{"formula": "F6 Na1 Sb1", "sg": "Fm-3m", "xc": "r2SCAN", "volumetric mass density [g/cm3]": 2.99, "energy relative to competing phases [meV/atom]": 7, "atomisation energy per atom [eV/atom]": 3.84}
{"formula": "Ti2Mn3Al", "sg": "P63/mmc", "xc": "r2SCAN", "formation enthalpy [eV/atom]": -0.21}
{"formula": "Ge1 O6 Y2 Zn1", "sg": "C2/c", "xc": "r2SCAN", "formation enthalpy [eV/atom]": -2.86}
{"formula": "Nb1 S6 V1", "sg": "Pm", "case": "(0 0 1) face", "xc": "r2SCAN+rVV10", "surface energy γ [J m⁻²]": 0.18}
{"formula": "Ir2O3F", "sg": "P321", "xc": "r2SCAN", "volumetric mass density [g/cm3]": 11.41, "energy relative to competing phases [meV/atom]": 178, "atomisation energy per atom [eV/atom]": 4.82, "N(E_F) [per eV per atom]": 0.48}
{"formula": "Fe2 Ga4 Mo1", "sg": "I4/mmm", "xc": "r2SCAN", "altermagnetic (AM) stabilisation energy ΔE = min(E_non-AM) − min(E_AM) [meV per magnetic atom]": -25.0}
{"formula": "Cd4 Ni1 O5", "sg": "R-3m", "xc": "r2SCAN+U", "energy relative to competing phases [meV/atom]": 43}
{"formula": "O5 Rh1 Sc2", "sg": "Pmn2_1", "xc": "r2SCAN", "remark": "the magnetic order is undecided", "largest atomic magnetic moment [μ_B]": 0.43, "saturation magnetic polarisation J_s [T]": 0.02, "absolute DOS spin polarization at E_F [%]": 13, "E(lowest non-FM order) − E(FM) [meV per magnetic atom]": -1}